VN in P-6m2, hexagonal, in the NbN lattice by PET-MAD-S 1.6 (machine-learned potential) (remark: without LO-TO splitting) → highest-frequency Γ mode without LO–TO splitting 414 cm⁻¹
cotunnite-type ThS2 by PBEsol (remark: without LO-TO splitting) → highest-frequency Γ mode without LO–TO splitting 332 cm⁻¹